Calculated properties

Q: What does HSE06 give for a P_Se center in a sheet of Sn₂Te₂Se (sublattice concentration 1/7)?
A: The calculated gap between filled and empty levels is 0.000 eV.

Task: estimate the r2SCAN+D3(BJ) result for the (11-20) surface of Nb4C2SiGe (P-6m2) (6.4 Å film) (remark: doubtful).
Answer: density of states within about 0.2 eV of the Fermi level 0.516 states/eV per atom